DFT results

According to rev-vdW-DF2//r2SCAN+rVV10, the etch step *RuO3 + *O → RuO4(g) (the Ru is an adatom, and takes O from the terrace) on Ru(0001) with 4.0×10¹⁴ cm⁻² O adsorbed on the terrace (1.01 nm² supercell) (remark: not checked against measurements; a lower path may exist; a structure isn't fully relaxed; other bonds change too; the saddle may be that of another motion) has an activation barrier of 0.88 eV and an energy barrier of the back reaction from an intermediate of 0.27 eV.
At the HSE06 on r2SCAN geometries level, an O atom (bonded to 3 In at 2.07 to 2.15 Å) in amorphous In-Ga oxide (In:Ga = 3:1) (defect-free, quenched sample 6) (remark: such values missed their lab check; a learned potential made the glass) shows a ¹⁷O quadrupolar coupling constant C_Q of 4.92 MHz.
At the ωB97M-V//ωB97X-D3(BJ) level, dissociative electron attachment to gas-phase La(OAc)3 producing La(OAc)2⁻ and OAc (remark: not checked against measurements) shows a thermochemical reaction threshold ΔE(0 K) of 5.73 eV.
At the rev-vdW-DF2 level, a lone Cr adatom on the H-terminated 4H-SiC(0001) surface, one H per top-layer Si (remark: the same calculation in r2SCAN+rVV10 missed its lab check on metal adatoms) shows an Ead, free-atom reference (negative for exothermic adsorption) of -0.379 eV.
According to DFT-HSE06, oxygen vacancy (V_O) close to the interface between amorphous La2O3 and amorphous HfO2 (at a depth of 4.3 Å in amorphous HfO2 from interface 1, 3-fold coordinated by Hf) (remark: one site in one model) has a total spin magnetic moment (q = +2) of 0.00 Bohr magnetons and a shortest Hf-Hf distance across the vacancy in charge state +2 of 3.66 Å.
According to HISS, the P_N-F_i complex in GaN (gallium mononitride) (μ_tot(q = +3) = 0 μB, μ_tot(q = +2) = 1 μB, q = +2 in a metastable atomic configuration) (remark: it has rearranged away from the named sites; one charge is never the lowest (negative U); this method missed its lab check) has a (3+/2+) triple donor level above the valence band of 2.85 eV and a (3+/2+) triple donor level below the conduction band of 1.21 eV.
At the level of a collision-limit estimate on r2SCAN-D4//PBE0-D3(BJ), the gas-phase reaction BH3(py) → BH3 + pyridine (py: pyridine) (remark: not checked against measurements) shows an upper-limit estimate of log10(k∞ / s⁻¹) at T = 200 °C of 1.1.
At the ωB97X-D3(BJ) level, the post-reactive complex for PtH(CH3)(CO)2 + AlH3 → PtH2(CO)2 + AlH2(CH3) (ligand exchange, gas phase) (singlet spin state) shows an Al–C distance (bond formed in the reaction) of 1.95 Å and a Mayer bond order of the Al–C bond formed in the reaction of 1.10.
According to rev-vdW-DF2, CCCO adsorbed on the Rh (100) facet (remark: this method missed its lab check) has a formation energy relative to CH4(g), H2O(g) and H2(g) of 4.16 eV.
According to LAK on r2SCAN geometries, an O atom (bonded to 3 In and 1 Zn; 1.92 Å from the defect) at interstitial H (charge +1; as a hydroxyl; nearest metals Zn at 2.3 Å, In at 2.5 Å, In at 2.5 Å, In at 2.7 Å and In at 2.8 Å) in amorphous indium-zinc oxide (1:3 In:Zn) (remark: such values missed their lab check; a learned potential made the glass) has a ¹⁷O quadrupolar coupling constant C_Q of 3.40 MHz.
At the harmonic transition-state theory on r2SCAN+rVV10//rev-vdW-DF2 level, the reaction TaH3Cp2* → TaH3(Cp)* + (Cp)* on N-terminated ε-TaN(10-11) (remark: the same calculation in rev-vdW-DF2 missed its lab check on barriers; it probably has a faster way to split) shows a log10 kb (s⁻¹ per site, unit coverages) at 300 °C of -9.9 and a log10 of the reactive sticking probability at 300 °C of 0.0.
According to HSE06 (relaxed in HSE06), H_i in a-SnO2 (EF at CBM, ½H2 as reference state, 156-atom structure no. 5) (remark: a learned potential made the glass; not checked against measurements) has an E_f at the most stable site (q = +1) of -1.61 eV, a formation energy at the most stable site in charge state -1 (hydride only at charge -1) of 0.93 eV and a formation energy of a hydroxyl with two nearby trapped electrons at the most stable site in charge state -1 of -0.36 eV.
According to rev-vdW-DF2, the band of the bend of CH bonded to three C (mixed with the motion of the slab's own bonds; 8 modes per cell) at the reacting site after the step C-H* + Hf(NMe2)4 → C-Hf(NMe2)3* + HNMe2 on H-terminated diamond(111) (one H per surface C atom) (0.9 nm² surface cell) (remark: not checked against measurements; the product may have lower forms) has a surface-normal component of the infrared intensity per cell of 1.6 km/mol.
At the DFT-HSE06 level, the Mg_Zr-Sc_Zr complex in monoclinic zirconium(IV) oxide (energetically preferred configuration in each charge state) (remark: the pair may not be bound; its two charges lie on unlike sites or axes; not checked against measurements) shows an ε(-1/-3) − E_VBM at ΔV/V = -1.5% (hydrostatic) of 1.700 eV, an ε(-1/-3) − E_VBM at ΔV/V = +1.5% (hydrostatic) of 1.638 eV, a (-1/-3) charge transition level above the VBM at -2% biaxial strain in the (001) plane of 1.818 eV, a (-1/-3) charge transition level above the VBM at +2% biaxial strain in the (001) plane of 1.580 eV, a Fermi level above EV at which the stable charge state changes between -1 and -3, at -1% strain under uniaxial stress along [100] of 1.698 eV and a Fermi level above EV at which the stable charge state changes between -1 and -3, at +1% strain under uniaxial stress along [100] of 1.635 eV.
At the r2SCAN+rVV10//rev-vdW-DF2 level, BH2(ad) on a Mo(321) slab preloaded with 1.8 acac ligands per nm² (1.67 nm² cell, acac: acetylacetonate) (remark: the same calculation in rev-vdW-DF2 missed its lab check on clean surfaces; the layer has a lower arrangement that the search missed; the clean surface's cell may differ in width) shows a shift in adsorption energy vs. the clean surface (positive if weaker) of -0.04 eV.
At the TASK level, a nitrogen dangling bond with three Ga neighbours plus an added F atom, near the interface of SiO2 grown on the polar faces of Al0.25Ga0.75N (N-face Al0.25Ga0.75N(000-1)/SiO2, interface no. 2, 1.1 Å on the Al0.25Ga0.75N side) (remark: one site in one model; a lower structure may be missing; the passivant doesn't stay bonded at the defect; the defect moves or rebonds away from this site; a nearby site is lower; a lower state of another sort isn't counted; the same calculation in HSE06 missed its lab check) shows a Fermi level position above the Al0.25Ga0.75N VBM where the stable charge state changes between 0 and -1 of 0.70 eV.